DFT results

| Crystal | System | Theory | Remark | Ir-Cl distance in the transition state (breaking bond) [Å] | Magnitude of the transition state's imaginary frequency (rigid slab) [cm-1] | Net Bader charge on the adsorbate in the transition state [e] | Zero-point correction to the forward barrier [eV] |
|---|---|---|---|---|---|---|---|
| IrCl3* → IrCl2* + Cl* on Ir(111) already carrying 9.7 × 10¹⁴ O adatoms/cm² | 1.03 nm² cell | rev-vdW-DF2 | the layer rearranges into a higher form than its reference, and a lower one may exist; the search may have missed a lower arrangement of the layer | 2.74 | 71 | -0.21 | -0.03 |